{"compound": "suspended 8-cation-layer-thick TiO2 membrane cut parallel to the (110) plane of anatase (I41/amd)", "system": "clean surface", "method": "r2SCAN+rVV10", "remark": "not checked against measurements; these methods wrongly put other TiO2 phases below rutile", "total energy minus that of the bulk rutile (P42/mnm) phase [meV per cation]": 590.3, "excess energy of the underlying bulk polymorph over bulk rutile (P42/mnm) [meV per cation]": -4.3}